Simulation summary

3C-SiC in F4̄3m, No. 216 / MEAM (force field) / structural energy difference relative to the P63mc form -5.94 meV per atom